First-principles data

r²SCAN+rVV10 run on IrSi3P3 in P1 finished: formation energy = -0.42 eV/atom
DFT-r2SCAN run on HoCuSnCl6 in R-3 finished: formation energy = -1.65 eV/atom
DFT-r2SCAN run on C2 Re5 in No. 164, no spin finished: formation energy = 0.07 eV/atom
DFT-r2SCAN run on SrSnN2 in R-3m finished: formation energy = -0.40 eV/atom
DFT-r2SCAN run on Fe1 Sb2 Zr6 in No. 189 finished: formation energy = -0.55 eV/atom
r²SCAN+U run on CoPtO2 (platinum cobalt oxide) in No. 166 finished: formation energy = -1.01 eV/atom
rev-vdW-DF2 run on I1 Se1 Y1 in No. 59 finished: formation energy = -1.73 eV/atom
vdW-DF-cx run on monoclinic sodium metathioantimonite finished: formation energy = -0.73 eV/atom
r²SCAN+rVV10 run on Br6 Ce1 Li2 in No. 12 finished: formation energy = -1.73 eV/atom
DFT-r2SCAN run on P6 Rh7 Yb4 in No. 229 finished: formation energy = -1.11 eV/atom
DFT-r2SCAN run on Tl2WO4 (thallous tungstate) in No. 5 finished: formation energy = -1.76 eV/atom; vs experiment: Tl2WO4 (phase not stated): formation enthalpy = -1159 kJ/mol (298 K)
DFT-r2SCAN run on Na2MgSi5O12 clinopyroxene finished: formation energy = -2.89 eV/atom